Calculated properties

[PBE0-D3(BJ)//ωB97X-D3(BJ)] removal of one fluorine atom from an isolated CoH₂F molecule to leave CoH₂ (remark: not checked against measurements; a ground state's spin is unsure; a species has a lower, rearranged form): bond dissociation energy at 0 K = 2.99 eV